DFT results

Mg2NiH4 in I41/a by DFT (r2SCAN) -> total magnetic moment per atom 0.00 Bohr magnetons per atom
orthorhombic Y₃Pb₂Ge₃ in #63 by r²SCAN+rVV10 -> total magnetic moment per atom 0.00 Bohr magnetons per atom
tetragonal BaCuTeF in #129 by DFT (r2SCAN) -> total magnetic moment per atom 0.00 Bohr magnetons per atom
TmAu3 in Pmmn by DFT (r2SCAN) (remark: 4f moments left out) -> total magnetic moment per atom 0.00 Bohr magnetons per atom
arsenopyrite-type RuSbTe by optB86b-vdW -> total magnetic moment per atom 0.00 Bohr magnetons per atom
tetragonal LiZn₂ in #139 by DFT (r2SCAN) -> total magnetic moment per atom 0.00 Bohr magnetons per atom
rhombohedral RbLi₂Re₃O₁₂ in #148 by DFT (r2SCAN) -> total magnetic moment per atom 0.00 Bohr magnetons per atom
orthorhombic MgZnAl₂ in #63 by DFT-PBEsol -> total magnetic moment per atom 0.00 Bohr magnetons per atom